Simulation summary

1. CaMnO3 in Pnma, (100) surface, 5.3 Å film: LDA (remark: not the ground state) magnetic moment per atom 0.60 μ_B/atom